Calculated properties

Formula, Symmetry, Case, Functional, e²qQ/h of ²⁷Al [MHz], Asymmetry of the EFG tensor, Voronoi spin population of the atom [electrons], Integrated s spin density inside the atomic PAW sphere [electrons], p contribution to the site's PAW-sphere spin magnetisation [electrons], d contribution to the site's PAW-sphere spin magnetisation [electrons]
wurtzite AlN, P6₃mc, "manganese substitutional on aluminum, charge -1, spin 5/2, about C3v symmetry, nucleus: Al with 4 N at 1.85 to 1.90 Å, 3.09 Å from the atom with the most spin, mean of 3 alike", hybrid DFT (HSE06), -2.68, 0.21, 0.006, 0.001, 0.001, 0.002
alpha-Al₂O₃, R3̄c, "nitrogen substitutional on oxygen adjacent to a fluorine substitutional on oxygen, charge +1, spin 1/2, about C1 symmetry, nucleus: Al with 5 O at 1.82 to 2.03 Å and 1 N at 2.10 Å, 2.1 Å from the atom with the most spin", hybrid DFT (HSE06), 3.59, 0.53, 0.018, 0.001, 0.006, 0.005